At the RPBE//r²SCAN+rVV10 level, the reaction 1/2 H2(g) → H(surface) on initially bare Ag(111), after adsorbing 3.5 H per nm² (0.86 nm² cell) (remark: r2SCAN+rVV10 missed its lab check) shows a cumulative average reaction energy up to this coverage, starting from zero of 0.33 eV and a mean energy change of the reaction on going from 1.2 nm⁻² to this coverage of 0.28 eV. According to DLPNO-CCSD(T)/CBS//B3LYP-D4 plus ωB97M-V/SMD solvation, the aqueous-phase reaction of HF with Si(SiH$_3$)(OH)$_2$-SiH$_3$ (Si cluster model) that breaks the Si-Si bond (no further explicit waters, etchant at 1 mol/L, direct path with no adduct) (remark: this method missed its lab check; the change with temperature is unreliable) has a log10 of the Eyring rate constant per bond (s⁻¹) at 80 °C and 1 M etchant of -12.9. At the PBEsol ΔSCF on HSE06 geometries level, an O atom (bonded to 2 Si at 1.62 Å with an angle of 128°; 3.6 Å from the defect's centre; 2.8 Å into the amorphous SiO2 from the interface) at a Si dangling bond (backed by three Si, a model of the Pb1 centre) with Al in place of the Si (charge 0; 0.8 Å into the Si from the interface) in a stack of SiO2 on Si(001) (remark: atoms' shifts narrowly missed their lab check; one small model of the interface) shows an O 1s BE shift (reference: mean peak position inside the amorphous SiO$_2$, defect absent) of -0.19 eV, an initial-state component of the O 1s binding-energy shift, referenced to the average peak position inside the pristine a-SiO$_2$ of 0.08 eV and a core-hole relaxation contribution to the O 1s chemical shift vs. the defect-free a-SiO$_2$ interior average of -0.27 eV. According to PBEsol on HSE06 geometries, Rh on Si's site in 4H-SiC (P63mc) (4H polytype, charge -1, spin 1, on the hexagonal site of Si, about Cs symmetry, nucleus: Si with 4 C at 1.85 to 1.89 Å, 3.08 Å from the atom with the most spin, mean of 2 alike) (remark: the ground state is unsure) has a local spin population from Voronoi analysis of 0.034 electrons. At the RPBE//rev-vdW-DF2 level, the reaction Co(acac)2* → Co(acac)* + acac* on Co/Si-terminated CoSi2(110) (acac: acetylacetonate) (remark: this method puts whole depositions too far uphill) shows a reaction energy at infinite separation of the adsorbed species of -1.59 eV. At the PBE0-D3(BJ)//ωB97X-D3(BJ) level, the gas-phase protolysis RuOF4 + (CH3)3CNH2 → RuO((CH3)3CNH)F3 + HF (remark: the same calculation in ωB97M-V missed its lab check on activation energies) shows an activation enthalpy ΔH‡ at 298 K for the singlet pathway from isolated reactants of -55.7 kJ/mol. According to HSE06 on r²SCAN geometries, an H atom (neighbours Ga at 1.74 Å (which has 3 O), In at 2.08 Å (5 O), In at 2.34 Å (5 O); nearest O at 2.61 and 2.75 Å) at an O vacancy holding two H (charge +2; as one H on metal and a hydroxyl; the missing O was bonded to 2 In and 1 Ga; nearest metals Ga at 1.9 Å, In at 2.2 Å, In at 2.2 Å, In at 3.4 Å and In at 3.7 Å) in a-In-Ga-O (cation ratio In:Ga = 2:1) (remark: such values missed their lab check, which had only other elements; a learned potential made the glass) has a C_Q(²H) of 0.047 MHz and an electric-field-gradient (EFG) asymmetry η of 0.47. According to HSE06, oxygen vacancy near the interface of germanium (001) with HfO$_2$ (0.4 Å into the amorphous HfO2 from interface 1, the upper (001) face of Ge against HfO2, at a site bonded to 2 Ge + 1 Hf) (remark: one site in one model; includes a wider rearrangement of the stack; this method missed its lab check) has a disproportionation energy U_eff for 2 D^q → D^(q+1) + D^(q−1), q = -1 of -0.46 eV. According to harmonic transition-state theory on rev-vdW-DF2, the elementary step SiH$_2$OC(CH$_3$)(CHC(CH$_3$)(O))(ads) → acac(ads) + SiH$_2$(ads) on the Pt(111) surface (acac: acetylacetonate) (remark: this method missed its lab check on barriers) has a log10 of the forward rate coefficient in s⁻¹ at 200 °C of 6.6, a log10 of the forward rate coefficient in s⁻¹ at 300 °C of 7.9, a log10 of the forward rate coefficient in s⁻¹ at 400 °C of 8.9 and a log10 of the backward rate constant in site⁻¹ s⁻¹ at 300 °C and unit coverages of 11.3. According to rev-vdW-DF2, the band of the bend of OH bonded to two La (the highest in wavenumber of 3 such; one mode per cell) at the reacting site before the step O-H* + MoO2Cl2 → O-MoO2Cl* + HCl on hydroxylated h-La$_2$O$_3$(0001) (10.0 OH nm⁻²) (1.2 nm² cell) (remark: such values missed their lab check in r2SCAN+rVV10; one of several forms of this termination) has a harmonic normal-mode frequency of 750 cm⁻¹. At the optB88-vdW//rev-vdW-DF2 level, HI adsorbed on Si-terminated PtSi(011) (b < a < c) precovered with 6.3 I nm⁻² (1.58 nm² cell) (remark: the same calculation in rev-vdW-DF2 missed its lab check on clean surfaces; the surface itself rearranges; an adsorbed state may be short-lived) shows a ΔE$_{ads}$ relative to the clean surface (positive = weaker adsorption) of 0.03 eV. At the HSE06-D3//r²SCAN+rVV10 level, CF$_4$ adsorbed on the clean β-Si$_3$N$_4$(0001) surface (coverage 0.67 per nm², reacted: split into CF2 (on N) and 2 × F (on Si), 2 C-F bonds opened) (remark: not checked against measurements; the surface is metastable, as it has a lower form; other products may be lower) shows a reaction energy for chemisorption from the gas, with reaction at the surface (negative = exothermic) of -5.47 eV. According to RPBE//rev-vdW-DF2, Si$_3$H$_8$* → SiH$_3$SiH$_2$SiH$_2$* + H* on Br-precovered, Si-terminated Mo$_3$Si(110) (7.4 Br/nm²) (1.35 nm² cell) (remark: it may split as it lands; the layer rearranges into a higher form than its reference, and a lower one may exist; only an estimate, as no saddle converged; the reactant is unbound in this method, so this means little) has a barrier height from the adsorbed reactant to the transition state of 2.07 eV. According to harmonic transition-state theory on r²SCAN+rVV10//rev-vdW-DF2, the reaction MoCp(CO)2(NO)* → Mo(CO)2(NO)* + (Cp)* on Mo(321) precovered with 6.6 CO per nm² (1.67 nm² cell) (remark: the same calculation in rev-vdW-DF2 missed its lab check on clean surfaces' barriers; the layer rearranges into a higher form than its reference, and a lower one may exist; only an estimate, as no saddle converged; may be too fast, as any rise to the separated fragments isn't counted) has a log10 of the forward rate coefficient in s⁻¹ at 200 °C of -26.4, a log10 of the forward rate coefficient in s⁻¹ at 300 °C of -19.4, a log10 of the forward rate coefficient in s⁻¹ at 400 °C of -14.5 and a log10(reaction probability per collision from the gas) at 300 °C, site blocking by the layer ignored of 0.0. At the r²SCAN+rVV10 level, a shorted capacitor of wurtzite Al0.67Sc0.33N (0001) on Al(111) and under Ru(0001) (8 cation planes thick, ordered alloy with zigzag chains of the rarer cation, fcc Al and hcp Ru strained to fit the film, abrupt single-domain model, at the bottom electrode) (remark: this method missed its lab check; an electrode reconstructed; includes any change in the interface's bonding) shows a Φ$_n$(P away from electrode) − Φ$_n$(P toward electrode) of 0.07 eV and an effective screening length λ$_{eff}$ of 0.003 angstrom. At the r²SCAN+rVV10 level, the band of the rock of CH3 bonded to N (mixed with the antisymmetric N-C stretch of CH3 bonded to N; the 3rd highest in wavenumber of 3 such; one mode per cell) at the reacting site after the step O-SiMe3* + Sn(NMe2)4 → O-Sn(NMe2)3* + SiMe3(NMe2) (earlier: SiMe3(NMe2) binds at O-H and loses NMe2 as HNMe2) on (101) surface of α-cristobalite SiO$_2$ with 4.9 Q³ silanols/nm² (1.6 nm² cell) (remark: not checked against measurements; the product may have lower forms) shows an integrated IR absorption intensity per cell, polarised along the surface normal of 2.8 km/mol.